Calculated properties

a-Hf$_{2}$Si$_{2}$O$_{5}$N$_{2}$, one triplet O2 molecule, at one cell's lowest site, centred 2.42 Å from the nearest atom of the undisturbed glass, closest contact O to Hf 2.28 Å by rev-vdW-DF2 on r2SCAN+rVV10 geometries (remark: not checked against measurements; a learned potential made the glass; the search can miss sites where the gas takes an electron or reacts; the gas is partly an ion, which semilocal DFT favours; some of the gas's spin passes to the glass) => solution energy (from the free gas, negative if bound) -0.48 eV